crystal  space group  theory  formation enthalpy [eV per atom]
orthorhombic CoGeTe  Pbca  r²SCAN  -0.12